Task: estimate the HSEsol result for NbW2S5Te in Cm.
Answer: electronic density of states near the Fermi level (within about 0.4 eV) 0.269 states/eV per atom

Task: estimate the r2SCAN meta-GGA result for a neutral oxygen-site vacancy (v_O) (site 1 of 3) in VHf3O8 in C2/m (calculated in a cell of 36 atoms).
Answer: mean outward relaxation of the nearest neighbours around the defect 0.212 angstrom and maximum atomic displacement in the host lattice 0.278 angstrom

Q: What does HSE06 hybrid DFT give for N substituting for O in infinite-layer SrCuO2 in P4/mmm (1 in 16) (remark: doubtful: it includes the strain energy of another functional's geometry)?
A: The substitution energy is 4.99 eV.

Task: estimate the r2SCAN meta-GGA result for Nb2CN in P3m1.
Answer: length of lattice vector a 3.125 angstrom, unit cell dimension c 10.60 angstrom, mass density 7.846 g cm⁻³, mean distance to the closest neighbouring atom 2.203 angstrom and minimum nearest-neighbour distance 2.177 angstrom

Q: What does r2SCAN meta-GGA give for Ti4VAl2C3 in R3m?
A: The length of lattice vector a is 3.031 angstrom and the unit cell dimension c is 47.99 angstrom.

Task: estimate the r2SCAN0 result for a bromine substitutional on sulfur (Br_S) in AlPSSe3 in P1 (1 of 8 replaced).
Answer: calculated widest gap in the density of states around EF 2.311 eV, calculated HOMO-LUMO energy gap ΔEHL 2.311 eV, total spin magnetic moment of the cell 1 μ_B and max. atomic spin moment ms 0.292 μ_B

Task: estimate the N12 result for a bromine substitutional on tellurium (Br_Te) (site 2 of 2) in PdTe2 (palladium ditelluride) in Pnma (1 of 16 replaced) (remark: doubtful: it includes the strain energy of another functional's geometry).
Answer: substitution energy 0.47 eV

Task: estimate the r2SCAN meta-GGA result for HfCuZn in P-62m.
Answer: length of lattice vector a 6.794 angstrom, unit cell dimension c 3.514 angstrom, mass density 10.90 g cm⁻³, mean distance to the closest neighbouring atom 2.572 angstrom and minimum nearest-neighbour distance 2.477 angstrom